First-principles data

Q: What does DFT (r2SCAN) give for TiPt7 (P-6m2)?
A: The formation energy is -0.41 eV per atom.